DFT results

Calculations on the SrPdZnGe2(100) surface (I-4m2) (8.5 Å thick film) with LDA (remark: doubtful) yield a density of electronic states g(E) within roughly 0.2 eV on either side of the Fermi level of 0.460 states/eV per atom.

Calculations on the ScZrSnC(10-10) surface (P63mc) (11.6 Å thick film) with r2SCAN+SOC (remark: doubtful) yield a density of electronic states g(E) within roughly 0.2 eV on either side of the Fermi level of 0.414 states/eV per atom.

Calculations on Ba2Ag3Se2S2 (I4/mmm) with rev-vdW-DF2 yield a density of electronic states g(E) within roughly 0.2 eV on either side of the Fermi level of 0.226 states/eV per atom.

Calculations on the fcc Pd(111) surface (8.9 Å thick film) with r2SCAN+rVV10 yield a density of electronic states g(E) within roughly 0.2 eV on either side of the Fermi level of 2.289 states/eV per atom.

Calculations on the La3CoGa3Sn2(10-10) surface (P-62m) (6.4 Å thick film) with r2SCAN yield a density of electronic states g(E) within roughly 0.2 eV on either side of the Fermi level of 0.601 states/eV per atom.

With PBEsol, we obtain for the (001) surface of Ti3Ni2Si4 (C2/m) (6.8 Å film) a density of electronic states g(E) within roughly 0.2 eV on either side of the Fermi level of 0.813 states/eV per atom.

With PBEsol, we obtain for the Zr5Ti4Ir4(110) surface (I4/m) (14.9 Å thick film) a density of electronic states g(E) within roughly 0.2 eV on either side of the Fermi level of 1.111 states/eV per atom.

With LDA, we obtain for Zr2Ni4ZnAl (P-3m1) a density of electronic states g(E) within roughly 0.2 eV on either side of the Fermi level of 0.693 states/eV per atom.

With r2SCAN, we obtain for the Co2Cu2Al(001) surface (I4/mmm) (14.2 Å thick film) a density of electronic states g(E) within roughly 0.2 eV on either side of the Fermi level of 0.662 states/eV per atom, a spin polarization near E_F of -49.20 % and a max. atomic spin moment m_s of 1.308 μB.

With optB88-vdW, we obtain for the (11-20) surface of BaMg2Ag4Zn (R-3m) (11.5 Å film) a density of electronic states g(E) within roughly 0.2 eV on either side of the Fermi level of 0.483 states/eV per atom.

With r2SCAN, we obtain for a (110) film of PtAuGa2 (about 9 Å thick (on the ordered crystal's own axes)) a density of electronic states g(E) within roughly 0.2 eV on either side of the Fermi level of 0.307 states/eV per atom.

With AM05, we obtain for the B19 TiAu(100) surface (Pmma) (18.4 Å thick film) a density of electronic states g(E) within roughly 0.2 eV on either side of the Fermi level of 1.245 states/eV per atom, a spin polarization near E_F of 2.28 % and a max. atomic spin moment m_s of 1.058 μB.

With HSE06, we obtain for the ZrTiAs2(11-20) surface (P63mc) (3.7 Å thick film) a density of electronic states g(E) within roughly 0.2 eV on either side of the Fermi level of 0.358 states/eV per atom.

With PBEsol, we obtain for the ScInTe2(11-20) surface (R-3m) (10.4 Å thick film) a density of electronic states g(E) within roughly 0.2 eV on either side of the Fermi level of 0.269 states/eV per atom.

With PBEsol, we obtain for the beta-Mn-type Pd3Ag2S(001) surface (3.6 Å thick film) a density of electronic states g(E) within roughly 0.2 eV on either side of the Fermi level of 0.474 states/eV per atom.

Calculations on the (010) surface of CaCu2GaGe (Imm2) (12.2 Å film) with r2SCAN yield a density of electronic states g(E) within roughly 0.2 eV on either side of the Fermi level of 0.459 states/eV per atom.